Computed values

Compound; System; Method; Remark; Result
clean TiN (100) facet; bis(N,N'-diisopropylacetamidinato)cobalt adsorbed, in-plane cell area 1.78 nm²; r2SCAN+rVV10; the adsorbed molecule has a nearly broken bond; "μ_cell(after adsorption) − μ_cell(before adsorption), positive for the positive end outward 0.42 e Å; change in work function upon adsorption -0.44 eV; ZPE correction to E_ads 0.06 eV; harmonic-limit adsorption entropy at 250 °C, 1 bar -300 J/(mol K)"
α-cristobalite SiO2(101) (Si-H coverage 4.9 nm⁻²); methoxo(methyl)bis(methylcyclopentadienyl)hafnium adsorbed, in-plane cell area 1.63 nm²; r2SCAN+rVV10; -; "μ_cell(after adsorption) − μ_cell(before adsorption), positive for the positive end outward -0.27 e Å; ZPE correction to E_ads 0.02 eV; harmonic-limit adsorption entropy at 250 °C, 1 bar -198 J/(mol K)"
β-Si3N4(0001) with 6.0 OH and 6.0 NH per nm², carrying the product of O-H* + RuCpEt(CO)2 → O-Ru(C5H5)(CO)2* + C2H6; H2 adsorbed, in-plane cell area 1.50 nm²; r2SCAN+rVV10; the slab has a lower form; "μ_cell(after adsorption) − μ_cell(before adsorption), positive for the positive end outward -0.01 e Å; ZPE correction to E_ads 0.06 eV; harmonic-limit adsorption entropy at 250 °C, 1 bar -74 J/(mol K)"
hydroxylated monoclinic HfO2(-111) slab with a terminal OH density of 2.3 nm⁻² and a bridging OH density of 2.3 nm⁻²; tricarbonyl(2,3-dimethylbutadiene)ruthenium adsorbed, in-plane cell area 1.31 nm²; r2SCAN+rVV10; -; "μ_cell(after adsorption) − μ_cell(before adsorption), positive for the positive end outward 0.51 e Å; ZPE correction to E_ads 0.04 eV; harmonic-limit adsorption entropy at 250 °C, 1 bar -210 J/(mol K)"
bare Co(0001); "H2O adsorbed on a full inhibitor layer of ethanol (bound by EtOH → C2H5O* + ½ H2; 5.4 per nm²), 1.47 nm² cell"; r2SCAN+rVV10; includes a rearrangement of the surface; "μ_cell(after adsorption) − μ_cell(before adsorption), positive for the positive end outward -0.05 e Å; change in work function upon adsorption 0.07 eV; ZPE correction to E_ads 0.09 eV; harmonic-limit adsorption entropy at 250 °C, 1 bar -158 J/(mol K)"
clean (0001) surface of ruthenium; hydridodimethylaluminium adsorbed, in-plane cell area 1.01 nm²; r2SCAN+rVV10; -; "μ_cell(after adsorption) − μ_cell(before adsorption), positive for the positive end outward 0.45 e Å; change in work function upon adsorption -0.84 eV; ZPE correction to E_ads 0.01 eV; harmonic-limit adsorption entropy at 250 °C, 1 bar -202 J/(mol K)"
amorphous WO3 with 4.1 OH per nm² (a model of tungsten's native oxide); "H2O adsorbed on a full inhibitor layer of trimethoxy(propyl)silane (bound by Si(nPr)(OMe)3 + H* → SiC5H13O2* + CH4O; 2.0 per nm²), 1.46 nm² cell"; r2SCAN+rVV10; one patch of a glass that a learned potential made; "μ_cell(after adsorption) − μ_cell(before adsorption), positive for the positive end outward -0.16 e Å; ZPE correction to E_ads 0.08 eV; harmonic-limit adsorption entropy at 250 °C, 1 bar -121 J/(mol K)"